DFT results

PBEsol run on monoclinic MgZnGe2O4 in Pm finished: mean electron mass = 0.39 electron masses